DFT-PBEsol predicts that Nb2Fe3Co (R-3m) has a lattice constant a of 4.684 Å, a lattice constant c of 11.75 Å, a density of 9.195 g/cm³ and a mean distance to the nearest neighbour of 2.485 Å.
DFT-HSE06 gives ZrLu2N3 (#164) a lowest optical phonon at the zone centre (negative if imaginary) of 105.1 cm⁻¹.
PET-OMat-S (machine-learned potential) predicts that Cd3ZnHg2Se6 (#1) has a volume of 29.1 Å³/atom.
PET-MAD-S 1.6 (machine-learned potential) predicts that SnAuBa (#194) ((11-20) in-plane biaxial strain of +1.5%) (remark: without LO-TO splitting) has a highest zone-center phonon frequency of 140 cm-1.
MACE-MPA-0 (machine-learned potential) gives ordered Ba0.2Ca0.8Te (#12) ((001) in-plane biaxial strain of -3%) an energy relative to the unstrained cell of 14.87 meV/atom and a mean in-plane stress, positive in tension of -2.341 GPa.
vdW-DF3-opt1 gives Li7O2Cl3 (I4/mmm) (remark: without LO-TO splitting) a highest zone-center phonon frequency of 598 cm-1.
TM predicts that Cs3ClI2 (P-3m1) has a formation energy of -1.85 eV/atom.
optB86b-vdW predicts that V2Cu3O8 (#2) has a density of states within about 0.4 eV of the Fermi level of 0.260 states/eV per atom, a spin polarisation near the Fermi level of -26.75 % and a largest spin moment on one atom of 0.570 μB.